r2SCAN gives Ni9 Si2 V1 (P4/mmm) a V-3d N(EF) per eV per V atom of 1.05, a Ni-3d N(EF) per eV per Ni atom of 0.33 and a Si-3p N(EF) per eV per Si atom of 0.24.
r2SCAN + spin-orbit coupling gives Rb2NaLuI6 (Fm-3m) a r2SCAN band gap with spin-orbit coupling of 3.56 eV.